DFT results

At the DFT-r2SCAN level, BaCaIN (R3m) shows a V/N of 27 Å3/atom.
At the r²SCAN+rVV10 level, CaPbS2 (Fd-3m) shows a ρ_calc of 5.23 g/cm^3, an energy relative to competing phases of 24 meV per atom and an E_coh per atom of 4.42 eV atom⁻¹.
According to DFT-r2SCAN, Ca2CrO12Re2 (C2/c) has a modulus of rigidity (G) of 24 GPa and an elastic modulus of 62 GPa.
According to r²SCAN+D4, Bi2O3 (P4/nmm) has a ρ_calc of 9.30 g/cm^3 and an energy relative to competing phases of 114 meV per atom. Experiment gives Bi2O3 (α, P21/c) a density of 9.4 g/cm³ (X-ray density).
At the DFT-r2SCAN level, a neutral O vacancy in AsGeLaO6 (P312) shows a change in total cell magnetization due to one vacancy of 0.00 μ_B.
According to HSE06, with the vacuum from r²SCAN+rVV10, the (010) facet of GaO8Ti2V (Pc) has a HSE06 electron affinity of the most stable surface of 6.29 eV.
At the r²SCAN+rVV10 level, CuNi3Te4 (C2/m) shows a V/N of 19 Å3/atom.
At the DFT-r2SCAN level, interstitial H in As4Mo4Nb (I4/m) shows a H–host binding energy for a single guest atom of -0.44 eV, a lattice volume expansion due to a single hydrogen interstitial of 3.6 Å³ and a total magnetic moment of the cell with one extra H atom relative to the pristine cell of 0.00 μ_B.